## NbV2C [Cmcm, no. 63]
r²SCAN results
ΔE_f: -0.42 eV/atom

## NiP [Cmc2_1, no. 36]
r²SCAN results
ΔE_f: -0.44 eV/atom

## ZnInGaTe4 [I-4]
r²SCAN+rVV10 results
ΔE_f: -0.46 eV/atom

## filled skutterudite YbFe4P12
r²SCAN results
ΔE_f: -0.51 eV/atom